r²SCAN+rVV10 predicts that Gd$_{2}$(C$_{3}$H$_{2}$O$_{6}$)$_{3}$·6H$_{2}$O [R32] has a bulk over shear modulus of 2.40, a longitudinal sound speed of 5.04 km/s, a transverse sound speed of 2.61 km/s, a mean sound speed of 2.92 km/s, a Debye temperature of 400 K and a minimum lattice thermal conductivity of 1.2 W/(m K).
r²SCAN+rVV10 predicts that Ca2LaBi5 [I4/mmm] (remark: metallic, and in good metals electrons carry most of the heat) has a bulk over shear modulus of 3.33, a longitudinal sound speed of 2.89 km/s, a transverse sound speed of 1.34 km/s, a mean sound speed of 1.51 km/s, a Debye temperature of 143 K and a minimum lattice thermal conductivity of 0.32 W/(m K).